Compound  Space group  System  Functional  Remark  Result  experiment
Ga2GeTe  R3m, rhombohedral  (11-20) surface plane, 6.2 Å film  r2SCAN+D3(BJ)  -  ionization potential 4.85 eV  -
4H-SiC  -  (10-10) surface plane, 8.0 Å film, hydrogen-capped  DFT-PBEsol  -  ionization potential 5.02 eV  -
orthorhombic Bi2Se3  Pnma  (001) surface, 17.1 Å film  HSE06@PBE  -  theoretical bandgap 1.54 eV  bulk Bi2Se3 (tetradymite, R-3m): band gap 0.27 eV (298 K)
rutile GeO2  -  neutral v_Ge, 24-atom cell, Ge-rich  SevenNet-l3i5 (machine-learned potential)  -  E_f 11.39 eV  -
LaYO3  P21/m, monoclinic  (010) surface plane, 7.6 Å film  DFT (LDA)  -  electron affinity 1.66 eV  -
ordered Zr0.75Ti0.25O2  I-42m, tetragonal  -  DFT-PBEsol  -  mean atomic volume 10.9 A^3/atom  -
KAgGeO3  C2/c  -  SevenNet-l3i5 (machine-learned potential)  -  largest normal-mode wavenumber at the simulation cell's Brillouin-zone center 742.1 cm^-1  -
chalcopyrite BeSiN2  -  neutral N_i, 32-atom cell  HSE06@PBE  -  theoretical largest energy gap near the Fermi level 2.545 eV; theoretical highest occupied to lowest unoccupied eigenvalue gap 2.545 eV; total magnetization of the cell 1 Bohr magnetons; largest atomic spin magnetic moment 0.258 Bohr magnetons  -
IrSi2  Fm-3m, cubic  (111) surface plane, 13.1 Å film  vdW-DF-C09  doubtful: it includes the strain energy of another functional's geometry  surface energy 1.51 J/m2  -
ordered In0.5Ga0.5Sb  P3m1, trigonal  (11-20) surface plane, 9.1 Å film  SCAN  -  electron affinity 3.91 eV  -
GaAl5As2P4  Pm, monoclinic  -  DFT-PBEsol  -  hole effective mass mh* harmonically averaged over directions 0.275 m₀  -
gamma-GaSe  R3m, rhombohedral  Ge_Ga (site 2 of 2), 1 in 14  r2SCAN+D3(BJ)  doubtful: it includes the strain energy of another functional's geometry  substitution energy E_sub 2.05 eV  -
Ag2CuSn  Pmn21  -  MACE-MPA-0 (machine-learned potential)  -  lowest zone-center optical phonon frequency (negative if imaginary) 57.97 cm^-1  -
MoAl12  Im-3  neutral Al vacancy, 26-atom cell  DFT (LDA)  -  D(E) averaged from about 0.4 eV below to about 0.4 eV above EF 0.422 states/eV per atom  -
Sb4AsTe4Br  -  neutral v_Te (site 2 of 4) in a sheet, 20-atom cell, from the pure elements  DFT-PBEsol  -  E_f 1.42 eV  -
TiAu2  I4/mmm, tetragonal  (100) surface plane, 3.4 Å film  DFT-PBEsol  -  surface energy 1.93 J/m2  -
ordered In0.25Ga0.75Te  P3m1, trigonal  -  DFT (LDA)  -  D(E) averaged from about 0.4 eV below to about 0.4 eV above EF 0.043 states/eV per atom  -
alpha-MoGe2  -  -  DFT-r2SCAN  doubtful: it includes the strain energy of another functional's geometry  E_f -0.17 eV per atom  -
KBa3  P63/mmc, hexagonal  -  DFT-r2SCAN  -  D(E) averaged from about 0.4 eV below to about 0.4 eV above EF 1.507 states/eV per atom  -
Ti2InC MAX phase  -  Mg_In, 1 in 8  DFT-r2SCAN  -  substitution energy E_sub 0.81 eV  -
FeNiB2  Pmn21, orthorhombic  (100) surface plane, 4.6 Å film  DFT (LDA)  doubtful  D(E) averaged from about 0.2 eV below to about 0.2 eV above EF 0.545 states/eV per atom  -
Cu3In2AlO6  C2/m, monoclinic  (100) surface plane, 21.1 Å film  revPBE+D3(BJ)  -  ionization potential 5.61 eV  -
ordered BiSbSe1.5Te1.5  Cm, monoclinic  two-dimensional structure, 2 layers  HSE06@PBE  doubtful  ionization potential 5.59 eV  -
SrCuSb  P63/mmc, hexagonal  neutral Cu_Sb, 24-atom cell, from the pure elements  DFT-PBEsol  -  E_f 3.05 eV  -